Within r²SCAN+rVV10, Pb2Tb2O7 (Fd-3m) is found to have a density of 9.26 g/cm³ and an energy above competing phases of -53 meV/atom.